Crystal; System; Method; Remark; Result
densified non-crystalline SiO2; one Ar atom, transition-state structure in the ring of 9 Si and 9 O forming one cell's limiting constriction, whose centre lies 1.99 Å from the nearest atom of the undistorted network, shortest contact 2.54 Å from guest Ar to host O; r2SCAN+rVV10; the glass is a bond-switching model; "highest harmonic frequency of the guest (host atoms fixed) 310 cm⁻¹; 2nd highest harmonic eigenfrequency of the guest with the glass immobilised 180 cm⁻¹"
Si42C10O64 model of amorphous silicon oxycarbide containing 9 at.% carbon and no hydrogen; one NO molecule, TS at one cell's bottleneck, 10 Si/1 C/9 O ring, center 2.35 Å from nearest undisplaced glass atom, min. contact N–O 2.46 Å; r2SCAN+rVV10; "the glass is a bond-switching model; the search can miss sites where the gas takes an electron or reacts"; "highest harmonic frequency of the guest (host atoms fixed) 1950 cm⁻¹; 2nd highest harmonic eigenfrequency of the guest with the glass immobilised 260 cm⁻¹; 3rd largest harmonic wavenumber of the guest species with the host immobilized 220 cm⁻¹; rigid-host harmonic frequency ω of guest mode 4 (in descending order of frequency) 190 cm⁻¹; rigid-host harmonic frequency ω of guest mode 5 (in descending order of frequency) 110 cm⁻¹"
amorphous Si44N62H26 (a model of SiN:H at 20 at.% H concentration); one NH3 molecule, guest stationary in the most stable position of one cell, its centre 1.89 Å from the nearest atom of the empty glass, nearest guest–host pair H–N at 1.78 Å; r2SCAN+rVV10; "the glass is a bond-switching model; for the intact gas, which may also react with the glass"; "highest harmonic frequency of the guest (host atoms fixed) 3490 cm⁻¹; 2nd highest harmonic eigenfrequency of the guest with the glass immobilised 3360 cm⁻¹; 3rd largest harmonic wavenumber of the guest species with the host immobilized 2980 cm⁻¹; rigid-host harmonic frequency ω of guest mode 4 (in descending order of frequency) 1630 cm⁻¹; rigid-host harmonic frequency ω of guest mode 5 (in descending order of frequency) 1530 cm⁻¹; rigid-host harmonic frequency ω of guest mode 6 (in descending order of frequency) 1380 cm⁻¹"
BPSG (Si28B6P4O75 model, Si:B:P = 14:3:2); one Xe atom, TS at one cell's bottleneck, 5 Si/2 P/7 O ring, center 0.87 Å from nearest undisplaced glass atom, min. contact Xe–O 2.87 Å; r2SCAN+rVV10; "the glass is a bond-switching model; bonds of the glass change; counted from a lower form of the glass"; "highest harmonic frequency of the guest (host atoms fixed) 150 cm⁻¹; 2nd highest harmonic eigenfrequency of the guest with the glass immobilised 130 cm⁻¹"
amorphous organosilica (SiCOH) with a quarter of its siloxane linkages replaced by Si-CH2-Si (represented by Si32C16O48H32); one Ar atom, TS at the diffusion bottleneck of one supercell, ring containing 8 Si, 2 C and 6 O, centred 1.72 Å from the nearest atom of the undistorted network, closest approach Ar···H 2.66 Å; r2SCAN+rVV10; the glass is a bond-switching model; "highest harmonic frequency of the guest (host atoms fixed) 200 cm⁻¹; 2nd highest harmonic eigenfrequency of the guest with the glass immobilised 100 cm⁻¹"
hydrogenated amorphous silicon, with 10% H (modelled as H12Si108); one N2 molecule, at one cell's lowest site, centred 2.61 Å from the nearest atom of the undisturbed glass, closest contact N to H 2.57 Å, at rest; r2SCAN+rVV10; "a learned potential made the glass; for the intact gas, which may also react with the glass"; "highest harmonic frequency of the guest (host atoms fixed) 2460 cm⁻¹; 2nd highest harmonic eigenfrequency of the guest with the glass immobilised 130 cm⁻¹; 3rd largest harmonic wavenumber of the guest species with the host immobilized 120 cm⁻¹; rigid-host harmonic frequency ω of guest mode 4 (in descending order of frequency) 90 cm⁻¹; rigid-host harmonic frequency ω of guest mode 5 (in descending order of frequency) 80 cm⁻¹; rigid-host harmonic frequency ω of guest mode 6 (in descending order of frequency) 70 cm⁻¹"
a-C:H with a hydrogen content of 36 at.% (simulation cell C96H54); one CH4 molecule, at one cell's bottleneck, in a ring of 17 C atoms, centred 1.57 Å from the nearest atom of the undisturbed glass, closest contact H to H 1.51 Å, at the transition state; r2SCAN+rVV10; "the glass is a bond-switching model; a lower path may be missing"; "highest harmonic frequency of the guest (host atoms fixed) 3390 cm⁻¹; 2nd highest harmonic eigenfrequency of the guest with the glass immobilised 3330 cm⁻¹; 3rd largest harmonic wavenumber of the guest species with the host immobilized 3220 cm⁻¹; rigid-host harmonic frequency ω of guest mode 4 (in descending order of frequency) 3070 cm⁻¹; rigid-host harmonic frequency ω of guest mode 5 (in descending order of frequency) 1590 cm⁻¹; rigid-host harmonic frequency ω of guest mode 6 (in descending order of frequency) 1580 cm⁻¹"
amorphous SiOCN with 11 at.% H (Si40O40N18C10H14 model); one CO2 molecule, guest stationary in the most stable position of one cell, its centre 2.66 Å from the nearest atom of the empty glass, nearest guest–host pair O–H at 2.09 Å; r2SCAN+rVV10; "the glass is a bond-switching model; for the intact gas, which may also react with the glass"; "highest harmonic frequency of the guest (host atoms fixed) 2410 cm⁻¹; 2nd highest harmonic eigenfrequency of the guest with the glass immobilised 1350 cm⁻¹; 3rd largest harmonic wavenumber of the guest species with the host immobilized 640 cm⁻¹; rigid-host harmonic frequency ω of guest mode 4 (in descending order of frequency) 620 cm⁻¹; rigid-host harmonic frequency ω of guest mode 5 (in descending order of frequency) 150 cm⁻¹; rigid-host harmonic frequency ω of guest mode 6 (in descending order of frequency) 120 cm⁻¹"